First-principles data

According to HSE06 hybrid DFT, orthorhombic MgGeN2 (Pmc21) has a volume of 11.7 Å³/atom.
According to r2SCAN, initial state alone, BiPtTe (P213) (element: Pt) has an average Pt 4f7/2 binding energy in the initial-state approximation of 71.35 eV and a range of initial-state Pt 4f7/2 binding energies across sites of 0.00 eV.
At the r2SCAN with spin-orbit coupling level, monoclinic AlIBr2 (Cm) shows a r2SCAN+SOC band gap of 2.84 eV.
According to r2SCAN meta-GGA, rhombohedral BaCdTi2O6 (R3) has a crystallographic density D_x of 5.99 g/cm3, a formation energy ΔE_cp relative to the most competing phases of 66 meV per atom and a cohesion energy of 5.86 eV/atom.